Calculated properties

MACE-MPA-0 (machine-learned potential) run on CdCuO2 (space group R3m, no. 160) finished: bulk modulus K = 100 GPa
PET-MAD-S 1.6 (machine-learned potential) run on GaAl2BN4 (space group Fmm2) finished: bulk modulus K = 221 GPa